rVV10 predicts that C₁₀H₆Br₂AuI₄N₂ (P-1, #2) (remark: doubtful: a missing or small moment may come from starting with too little spin, or none) has an E_f of -0.06 eV/atom.
WC gives NbNi₄ (R-3m, #166) a total magnetic moment per atom of 0.36 μB/atom.
hybrid DFT (HSE06) gives ordered Pb₂CdSe₁.₅Te₁.₅ (Cm, #8) a calculated E_gap of 0.85 eV.
revTPSS gives BC₃Hf₄ (Pm-3m, #221) a D(E) averaged from about 0.2 eV below to about 0.2 eV above EF of 0.255 states/eV per atom.
DFT (LDA) predicts that Cu₅Ni₃ (P4mm, #99) (+1% uniaxial strain along [110]) has a D(E) averaged from about 0.2 eV below to about 0.2 eV above EF of 0.931 states/eV per atom.
DFT-PBEsol predicts that CSi5 (C222) has a mean atomic volume of 16.3 Å³ per atom.
DFT-PBEsol gives ordered Sn₀.₅Ge₀.₅InP₂ (Fmm2, #42) (-1.5% biaxial strain in the (001) plane) a D(E) averaged from about 0.2 eV below to about 0.2 eV above EF of 0.124 states/eV per atom, a strain energy per atom of 3.136 meV/atom and an avg. in-plane stress (+ = tension) of -1.382 GPa.
HSE06+BSE gives Cl₅H₂In (P1, #1) (on the lattice of H2GaCl5) a binding energy of the lowest Q = 0 exciton of 1.778 eV, an energy of the first bright exciton of 3.335 eV and a refractive index n at 589 nm with electron-hole interaction of 1.804.
TM gives hcp cobalt (-0.8% uniaxial strain along [1-100]) (remark: doubtful) a Fermi velocity averaged over the Fermi surface of 3.462 10⁵ m/s.
DFT-PBEsol gives Rb2KAu3Sb2 (R-3m) a calculated E_gap of 1.06 eV.
optB86b-vdW gives C₃Y₂Zr (P-3m1, #164) (on the lattice of Y2ZrN3) a calculated E_gap of 0.00 eV.
LDA (VWN) gives Au₅Os₄ (I4/mmm, #139) a D(E) averaged from about 0.2 eV below to about 0.2 eV above EF of 0.834 states/eV per atom.